Compound, System, Functional, Remark, Shortest bond length Si-N [Å], Longest bond length Si-N [Å], Bond length Si-C (to the adsorbate) [Å]
clean β-Si3N4(0001) slab, "surface Si atom (bonded to 3 N, and to C of the adsorbate; 0.2 Å below the adsorbate-free surface's top heavy atom; one of 2 alike) beside reacted GaEt3 (split into C2H5Ga (on N) and 2 × C2H5 (on Si)), adsorption density 0.67 nm⁻²", r²SCAN+rVV10, "the surface is metastable, as it has a lower form; other products may be lower", 1.71, 1.80, 1.88